Calculated properties

[DFT-r2SCAN] Pd2Al2Si in P-3m1, #164: ρ = 6.30 g cm⁻³, signed distance to the hull of all other phases (positive above) = 147 meV atom⁻¹, crystal binding energy relative to isolated atoms = 4.60 eV/atom, electronic density of states at the Fermi level N(EF) = 0.22 per eV per atom